First-principles data

hafnium germanate (HfGeO₄) (R3̄m) by DFT (PBEsol) => hole mass (harmonic mean over directions) 0.959 m_e
tantalum monoarsenide (TaAs) (I4₁md) by MACE-MPA-0 (machine-learned potential) => volume 17 Å³/atom
YLuRu₆C₄ (P6/mmm), +0.75% biaxial strain in the (0001) plane by DFT (PBEsol) => volume 12 Å³/atom
4H-zinc monosulfide, -1.5% biaxial strain in the (0001) plane by DFT (PBEsol) => lowest optical phonon at the zone centre (negative if imaginary) 47.68 cm⁻¹